Computed values

TiNiRhCu [Pmmm] was studied in DFT-r2SCAN, where its mean net atomic charge of Ti from Bader analysis equals 1.49 e, its mean net atomic charge of Ni from Bader analysis equals -0.39 e, its mean net atomic charge of Rh from Bader analysis equals -0.90 e and its mean net atomic charge of Cu from Bader analysis equals -0.20 e.

Within r2SCAN+rVV10, Sr$_2$CaLaS$_4$ [P2/m] is found to have a mean net atomic charge of Sr from Bader analysis of 1.46 e, a mean net atomic charge of Ca from Bader analysis of 1.49 e, a mean net atomic charge of La from Bader analysis of 1.73 e and a mean net atomic charge of S from Bader analysis of -1.54 e.

Within r2SCAN+rVV10, Ba$_2$InGa$_2$Sb$_4$ [C2/m] is found to have a mean net atomic charge of Ba from Bader analysis of 1.30 e, a mean net atomic charge of In from Bader analysis of 0.38 e, a mean net atomic charge of Ga from Bader analysis of 0.12 e and a mean net atomic charge of Sb from Bader analysis of -0.80 e.

Y$_3$Zn$_4$Ge$_4$ [Immm] was studied in DFT-r2SCAN, where its mean net atomic charge of Y from Bader analysis equals 1.64 e, its mean net atomic charge of Zn from Bader analysis equals -0.17 e and its mean net atomic charge of Ge from Bader analysis equals -1.06 e.

Cs$_6$Ti$_2$O$_7$ [P2$_1$/c] was studied in DFT-r2SCAN, where its mean net atomic charge of Cs from Bader analysis equals 0.83 e, its mean net atomic charge of Ti from Bader analysis equals 2.15 e and its mean net atomic charge of O from Bader analysis equals -1.32 e.

Pt$_5$Au$_3$ [Cmmm] was studied in DFT-r2SCAN, where its mean net atomic charge of Pt from Bader analysis equals -0.04 e and its mean net atomic charge of Au from Bader analysis equals 0.06 e.

Within r2SCAN+rVV10, C$_8$H$_{10}$N$_2$O$_7$S [P$\bar{1}$] is found to have a mean net atomic charge of C from Bader analysis of 0.51 e, a mean net atomic charge of H from Bader analysis of 0.44 e, a mean net atomic charge of O from Bader analysis of -1.30 e, a mean net atomic charge of N from Bader analysis of -1.34 e and a mean net atomic charge of S from Bader analysis of 3.38 e.

CuSb$_3$(PO$_4$)$_6$ [R3] was studied in DFT-r2SCAN, where its mean net atomic charge of Cu from Bader analysis equals 1.67 e, its mean net atomic charge of Sb from Bader analysis equals 3.30 e, its mean net atomic charge of P from Bader analysis equals 3.91 e and its mean net atomic charge of O from Bader analysis equals -1.46 e.

Within r2SCAN+rVV10, C$_8$H$_6$ClNO [P2$_1$/c] is found to have a mean net atomic charge of C from Bader analysis of 0.24 e, a mean net atomic charge of H from Bader analysis of 0.16 e, a mean net atomic charge of O from Bader analysis of -1.26 e, a mean net atomic charge of N from Bader analysis of -1.36 e and a mean net atomic charge of Cl from Bader analysis of -0.27 e.

Within r2SCAN+U+rVV10, VBr$_3$ [P$\bar{1}$] is found to have a mean net atomic charge of V from Bader analysis of 1.62 e and a mean net atomic charge of Br from Bader analysis of -0.54 e.

Within DFT-r2SCAN, BaPd$_4$B [Pnma] is found to have a mean net atomic charge of Ba from Bader analysis of 1.26 e, a mean net atomic charge of Pd from Bader analysis of -0.36 e and a mean net atomic charge of B from Bader analysis of 0.18 e.

Within DFT-r2SCAN, V$_2$MoRh [P4/mmm] is found to have a mean net atomic charge of V from Bader analysis of 0.92 e, a mean net atomic charge of Mo from Bader analysis of -0.45 e and a mean net atomic charge of Rh from Bader analysis of -1.38 e.